Calculated properties

| compound | system | functional | remark | result |
|---|---|---|---|---|
| amorphous organosilicate dielectric (SiCOH) with a CH2 bridge fraction of 0.25 (model composition Si32C16O48H32) | reaction Si-C + HF → Si-F + H-C of one molecule with one Si-C bond, single typical site prior to adsorption: bond length 1.85 Å, Si to be attacked with 2 O and 2 C neighbors, departing C with 2 H and 2 Si neighbors at 105°, 109° and 118° to the bond | r2SCAN+rVV10 | the glass is a bond-switching model | Bader effective charge of the Si being attacked 3.05 e; AIM charge on the departing carbon atom -1.41 e |
| organosilicate glass (SiCOH) with CH3/Si = 2/3 (Si27C18O45H54 model) | reaction Si-O + HBr → Si-Br + H-O of one molecule with one Si-O bond, at one 1.65 Å bond picked for a low transition state, with the attacked Si bonded to 3 O and 1 C, and the leaving O to 2 Si at an angle of 127° to the bond, before the molecule comes | r2SCAN+rVV10 | the glass is a bond-switching model | Bader effective charge of the Si being attacked 3.14 e; AIM charge on the departing oxygen atom -1.65 e |